Computed values

With r2SCAN+rVV10, we obtain for an unsupported 5-cation-layer HfO2 (-111) slab cleaved from the monoclinic P21/c phase (44 Å² surface cell, 3 NH3 added to each of the top and bottom faces) (remark: not checked against measurements; sensitive to the arrangement of H) an absolute electrostatic potential energy difference between the vacuum regions on either side of the slab of 0.01 eV and a change in ionization potential relative to the bare film (from the bulk VBM, averaged over both surfaces) of -2.81 eV.